{"formula": "orthorhombic ordered K0.25Na0.75S", "sg": "Pmm2", "xc": "r²SCAN", "crystallographic density D_x [g/cm3]": 1.99, "energy relative to the most stable decomposition products [meV/atom]": 30, "energy of cohesion [eV/atom]": 3.00}
{"formula": "cubic La3ThO4F5", "sg": "P-43m", "xc": "r²SCAN", "crystallographic density D_x [g/cm3]": 7.07, "energy relative to the most stable decomposition products [meV/atom]": 109, "energy of cohesion [eV/atom]": 6.74}
{"formula": "La2NF", "sg": "R-3m", "xc": "r2SCAN+rVV10", "crystallographic density D_x [g/cm3]": 7.15, "energy relative to the most stable decomposition products [meV/atom]": 43, "energy of cohesion [eV/atom]": 5.87, "DOS(E_F) [per eV per atom]": 0.32}
{"formula": "orthorhombic LiCaGe2", "sg": "Pnma", "xc": "r2SCAN+rVV10", "crystallographic density D_x [g/cm3]": 3.85, "energy relative to the most stable decomposition products [meV/atom]": -14, "energy of cohesion [eV/atom]": 3.58, "DOS(E_F) [per eV per atom]": 0.32}
{"formula": "tetragonal BaMg7Hg2", "sg": "P4/mmm", "xc": "GGA-PBEsol", "crystallographic density D_x [g/cm3]": 4.91, "DOS(E_F) [per eV per atom]": 0.38}
{"formula": "cubic Rb3Ag3Sn14Sb6", "sg": "Pm-3", "xc": "r2SCAN+rVV10", "crystallographic density D_x [g/cm3]": 5.53, "energy relative to the most stable decomposition products [meV/atom]": 68, "energy of cohesion [eV/atom]": 3.07}
{"formula": "tetragonal ScCoGeH", "sg": "P4/nmm", "xc": "r²SCAN", "crystallographic density D_x [g/cm3]": 6.09, "energy of cohesion [eV/atom]": 4.32, "DOS(E_F) [per eV per atom]": 0.38}
{"formula": "tetragonal Y2ScMg4Ir3", "sg": "P4/mbm", "xc": "r²SCAN", "crystallographic density D_x [g/cm3]": 7.19, "energy of cohesion [eV/atom]": 4.47, "DOS(E_F) [per eV per atom]": 0.771}
{"formula": "PbFCl-type CaHCl", "sg": "P4/nmm", "xc": "r2SCAN+rVV10", "crystallographic density D_x [g/cm3]": 2.59, "energy of cohesion [eV/atom]": 3.76, "observed": "density = 2.45 g/cm³ (PbClF type, 298 K)"}
{"formula": "tetragonal YZnAsO", "sg": "P4/nmm", "xc": "r²SCAN", "crystallographic density D_x [g/cm3]": 5.91, "energy relative to the most stable decomposition products [meV/atom]": -27, "energy of cohesion [eV/atom]": 4.86}
{"formula": "rock-salt CaTe", "xc": "r2SCAN+rVV10", "crystallographic density D_x [g/cm3]": 4.35, "energy of cohesion [eV/atom]": 4.29, "observed": "density = 4.33 g/cm³ (B1), cohesive energy = 662 kJ/mol (heats of formation)"}
{"formula": "hexagonal SnS2", "sg": "P6_3/mmc", "xc": "r2SCAN+rVV10", "crystallographic density D_x [g/cm3]": 3.92, "energy relative to the most stable decomposition products [meV/atom]": 26, "energy of cohesion [eV/atom]": 3.70, "observed": "SnS2 (P-3m1): cohesive energy = 3.49 eV per atom (heats of formation); SnS2 (berndtite (beta), P-3m1): density = 4.46 g/cm³"}